Calculated properties

Crystal & Theory & Remark & Result \\
\hline
R-3m NaYS2(0001) on Fm-3m PbSe(111) & r2SCAN+rVV10 with HSE06 band edges & - & valence band offset ΔE$_v$ (positive if lower in PbSe) -1.32 eV; conduction band offset ΔE$_c$ (positive if lower in PbSe) 1.55 eV \\
As$_2$Te$_3$ (100) (C2/m)/BaZrN$_2$ (001) (P4/nmm) interface & r2SCAN+rVV10 with HSE06 band edges & - & valence band offset ΔE$_v$ (positive if lower in BaZrN$_2$) -0.0859 eV; conduction band offset ΔE$_c$ (positive if lower in BaZrN$_2$) -1.40 eV \\
AgYTe$_2$ (101) (P-42$_1$m)/SnSe (100) (Pnma) interface, lattice match 2 & r2SCAN+rVV10 with HSE06 band edges & - & valence band offset ΔE$_v$ (positive if lower in SnSe) -0.763 eV; conduction band offset ΔE$_c$ (positive if lower in SnSe) -0.309 eV \\
LaYO$_3$ (100) (Pnma)/Dy$_2$O$_3$ (110) (Ia-3) interface & r2SCAN+rVV10 with HSE06 band edges & 4f levels left out & valence band offset ΔE$_v$ (positive if lower in Dy$_2$O$_3$) 0.0366 eV; conduction band offset ΔE$_c$ (positive if lower in Dy$_2$O$_3$) 0.901 eV \\
BaAgP (10-10) (P6$_3$/mmc)/InP (110) (F-43m) interface & r2SCAN+rVV10 with HSE06 band edges & - & valence band offset ΔE$_v$ (positive if lower in InP) 1.24 eV; conduction band offset ΔE$_c$ (positive if lower in InP) 0.592 eV \\
AlF$_3$ (0001) (R-3c)/Rb$_2$O (111) (Fm-3m) interface & r2SCAN+rVV10 with HSE06 band edges & - & valence band offset ΔE$_v$ (positive if lower in Rb$_2$O) -6.93 eV; conduction band offset ΔE$_c$ (positive if lower in Rb$_2$O) 1.07 eV \\
CaI$_2$ (0001) (P-3m1)/As$_2$Te$_3$ (201) (C2/m) interface & r2SCAN+rVV10 with HSE06 band edges & - & valence band offset ΔE$_v$ (positive if lower in As$_2$Te$_3$) -1.92 eV; conduction band offset ΔE$_c$ (positive if lower in As$_2$Te$_3$) 1.70 eV \\
P42/mbc PdSe(001) on I4/mmm Rb2HgO2(001) & r2SCAN+rVV10 with HSE06 band edges & - & valence band offset ΔE$_v$ (positive if lower in Rb$_2$HgO$_2$) 0.590 eV; conduction band offset ΔE$_c$ (positive if lower in Rb$_2$HgO$_2$) -1.90 eV \\
Fm-3m RbF(100) on Fd-3m Ge(100) & r2SCAN+rVV10 with HSE06 band edges & - & valence band offset ΔE$_v$ (positive if lower in Ge) -5.82 eV; conduction band offset ΔE$_c$ (positive if lower in Ge) 1.25 eV \\
ScNbO$_4$ (010) (P2/c)/Ge$_2$ON$_2$ (010) (Cmc2$_1$) interface & r2SCAN+rVV10 with HSE06 band edges & - & valence band offset ΔE$_v$ (positive if lower in Ge$_2$ON$_2$) -1.24 eV; conduction band offset ΔE$_c$ (positive if lower in Ge$_2$ON$_2$) -0.563 eV \\
Fm-3m NaI(100) on P42/mnm SnO2(100) & r2SCAN+rVV10 with HSE06 band edges & - & valence band offset ΔE$_v$ (positive if lower in SnO$_2$) 2.83 eV; conduction band offset ΔE$_c$ (positive if lower in SnO$_2$) 4.45 eV \\
PbSe (100) (Fm-3m)/ScPdSb (100) (F-43m) interface, lattice match 3 & r2SCAN+rVV10 with HSE06 band edges & - & valence band offset ΔE$_v$ (positive if lower in ScPdSb) -0.968 eV; conduction band offset ΔE$_c$ (positive if lower in ScPdSb) -1.06 eV \\
Pnma YCrO3(100) on F-43m GaSb(110) & r2SCAN+rVV10 with HSE06 band edges & - & valence band offset ΔE$_v$ (positive if lower in GaSb) -2.30 eV; conduction band offset ΔE$_c$ (positive if lower in GaSb) 1.52 eV \\
LiZnP (110) (F-43m)/SnO$_2$ (100) (P4$_2$/mnm) interface & r2SCAN+rVV10 with HSE06 band edges & - & valence band offset ΔE$_v$ (positive if lower in SnO$_2$) 3.03 eV; conduction band offset ΔE$_c$ (positive if lower in SnO$_2$) 2.03 eV \\
Pnma Mg2SiO4(101) on F-43m GaAs(100) & r2SCAN+rVV10 with HSE06 band edges & - & valence band offset ΔE$_v$ (positive if lower in GaAs) -3.45 eV; conduction band offset ΔE$_c$ (positive if lower in GaAs) 2.02 eV \\
NaScO$_2$ (10-14) (R-3m)/ZnCl$_2$ (010) (Pna2$_1$) interface & r2SCAN+rVV10 with HSE06 band edges & - & valence band offset ΔE$_v$ (positive if lower in ZnCl$_2$) 0.916 eV; conduction band offset ΔE$_c$ (positive if lower in ZnCl$_2$) 1.14 eV \\